Calculated properties

gaseous CHFBr2, name: dibromofluoromethane by PBE0-D3(BJ)//ωB97X-D3(BJ) -> ionisation energy (vertical) 10.47 eV
gaseous Pt(PF3), name: (trifluorophosphine)platinum by B2GP-PLYP-D3(BJ)//ωB97X-D3(BJ) (remark: not checked against measurements) -> ionisation energy (vertical) 9.19 eV, ionization energy (adiabatic) 8.86 eV, EA_vert 1.13 eV, adiabatic electron affinity (AEA) 1.32 eV, anion VDE 1.52 eV
gaseous SiF(OEt), name: ethoxofluorosilicon by CCSD(T)//ωB97X-D3(BJ) (remark: not checked against measurements) -> ionisation energy (vertical) 10.07 eV, ionization energy (adiabatic) 9.39 eV
gaseous Si(vinyl), name: vinylsilicon by CCSD(T)//ωB97X-D3(BJ) (remark: not checked against measurements) -> ionisation energy (vertical) 7.00 eV, ionization energy (adiabatic) 6.80 eV, EA_vert 1.05 eV, adiabatic electron affinity (AEA) 1.11 eV, anion VDE 1.12 eV
gaseous GaCl(OiPr), name: chloro(isopropoxo)gallium by ωB97M-V//ωB97X-D3(BJ) (remark: not checked against measurements) -> ionisation energy (vertical) 8.54 eV, EA_vert 1.94 eV, adiabatic electron affinity (AEA) 2.77 eV, anion VDE 3.39 eV
gaseous HfCp2F, name: bis(cyclopentadienyl)fluorohafnium by ωB97M-V//ωB97X-D3(BJ) (remark: not checked against measurements) -> ionisation energy (vertical) 5.83 eV, ionization energy (adiabatic) 5.78 eV, adiabatic electron affinity (AEA) 0.12 eV, anion VDE 0.21 eV
gaseous Ru(dmbd)(CO)2, name: dicarbonyl(2,3-dimethylbutadiene)ruthenium by r2SCAN-D4//ωB97X-D3(BJ) (remark: not checked against measurements) -> ionisation energy (vertical) 7.85 eV, ionization energy (adiabatic) 6.98 eV, EA_vert 0.99 eV, adiabatic electron affinity (AEA) 1.36 eV, anion VDE 1.55 eV
gaseous CHF2CH2, name: 2,2-difluoroethyl radical by B2GP-PLYP-D3(BJ)//ωB97X-D3(BJ) (remark: not checked against measurements) -> ionisation energy (vertical) 10.25 eV, adiabatic IE with rearrangement upon ionization 7.58 eV, EA_vert 0.68 eV, adiabatic electron affinity (anion is a weakly bound complex of fragments) 1.91 eV, vertical detachment energy of the anion (weakly bound fragments) 4.34 eV
gaseous W(vinyl)Cl5, name: pentachloro(vinyl)tungsten by PBE0-D3(BJ)//ωB97X-D3(BJ) (remark: not checked against measurements) -> ionisation energy (vertical) 9.91 eV, adiabatic IE with rearrangement upon ionization 7.43 eV, EA_vert 3.47 eV, adiabatic electron affinity (AEA) 3.74 eV, anion VDE 3.93 eV
gaseous AgCl(NH3), name: amminechlorosilver by PBE0-D3(BJ)//ωB97X-D3(BJ) (remark: not checked against measurements) -> ionisation energy (vertical) 9.09 eV, ionization energy (adiabatic) 9.08 eV, EA_vert 0.49 eV, adiabatic electron affinity (anion is a weakly bound complex of fragments) 0.56 eV, vertical detachment energy of the anion (weakly bound fragments) 1.86 eV
gaseous ZnI2, name: zinc diiodide by CCSD(T)//ωB97X-D3(BJ) -> ionisation energy (vertical) 9.68 eV
gaseous Nb(O)H2, name: dihydridooxoniobium by CCSD(T)//ωB97X-D3(BJ) (remark: not checked against measurements) -> ionisation energy (vertical) 8.28 eV, EA_vert 0.91 eV, adiabatic electron affinity (AEA) 1.49 eV, anion VDE 1.91 eV
gaseous Ru(CO)(PH3), name: carbonyl(phosphine)ruthenium by CCSD(T)//ωB97X-D3(BJ) (remark: not checked against measurements; a ground state's spin is unsure) -> ionisation energy (vertical) 6.95 eV, ionization energy (adiabatic) 6.57 eV, EA_vert 1.11 eV, adiabatic electron affinity (AEA) 1.21 eV
gaseous SnMe3I, name: iodotrimethyltin by PBE0-D3(BJ)//ωB97X-D3(BJ) (remark: not checked against measurements) -> ionisation energy (vertical) 8.77 eV, ionization energy (adiabatic) 8.55 eV, adiabatic electron affinity (AEA) 0.54 eV
gaseous SO2Cl, name: chlorodioxosulfur by B2GP-PLYP-D3(BJ)//ωB97X-D3(BJ) (remark: not checked against measurements) -> ionisation energy (vertical) 10.97 eV, ionization energy (adiabatic) 9.90 eV, EA_vert 3.12 eV, anion VDE 4.64 eV
gaseous Cu(acac)2, name: bis(acetylacetonato)copper by PBE0-D3(BJ)//ωB97X-D3(BJ) (remark: not checked against measurements) -> ionisation energy (vertical) 7.84 eV, EA_vert 0.26 eV, adiabatic electron affinity (AEA) 1.11 eV, anion VDE 2.26 eV
gaseous AlMe(NH2), name: amido(methyl)aluminium by r2SCAN-D4//ωB97X-D3(BJ) (remark: not checked against measurements) -> ionisation energy (vertical) 7.40 eV, ionization energy (adiabatic) 6.53 eV, EA_vert 0.48 eV, adiabatic electron affinity (AEA) 0.77 eV, anion VDE 0.99 eV
gaseous HfF(OH)3, name: fluorotrihydroxohafnium by PBE0-D3(BJ)//ωB97X-D3(BJ) (remark: not checked against measurements) -> ionisation energy (vertical) 11.03 eV, ionization energy (adiabatic) 10.70 eV
gaseous MoCl4(OH), name: tetrachloro(hydroxo)molybdenum by r2SCAN-D4//ωB97X-D3(BJ) (remark: not checked against measurements) -> ionisation energy (vertical) 8.82 eV, ionization energy (adiabatic) 8.73 eV, EA_vert 3.30 eV, adiabatic electron affinity (AEA) 3.69 eV, anion VDE 3.82 eV
gaseous BMe3(NH3), name: amminetrimethylboron by PBE0-D3(BJ)//ωB97X-D3(BJ) (remark: not checked against measurements) -> ionisation energy (vertical) 9.35 eV, ionization energy (adiabatic) 8.29 eV
gaseous MoCl3(OiPr), name: trichloro(isopropoxo)molybdenum by PBE0-D3(BJ)//ωB97X-D3(BJ) (remark: not checked against measurements) -> ionisation energy (vertical) 8.19 eV, ionization energy (adiabatic) 7.82 eV, EA_vert 1.33 eV, adiabatic electron affinity (AEA) 2.25 eV, anion VDE 3.13 eV
gaseous SiF2Cl2, name: dichlorodifluorosilane by CCSD(T)//ωB97X-D3(BJ) -> ionisation energy (vertical) 12.68 eV, ionization energy (adiabatic) 12.08 eV, adiabatic electron affinity (AEA) 0.37 eV
gaseous GaCl3(PMe3), name: trichloro(trimethylphosphine)gallium by r2SCAN-D4//ωB97X-D3(BJ) (remark: not checked against measurements) -> ionisation energy (vertical) 9.32 eV, ionization energy (adiabatic) 8.86 eV, adiabatic electron affinity (AEA) 0.65 eV, anion VDE 2.40 eV
gaseous Cu(OEt), name: ethoxocopper by PBE0-D3(BJ)//ωB97X-D3(BJ) (remark: not checked against measurements) -> ionisation energy (vertical) 8.23 eV, ionization energy (adiabatic) 8.05 eV, EA_vert 1.00 eV, adiabatic electron affinity (AEA) 1.10 eV, anion VDE 1.21 eV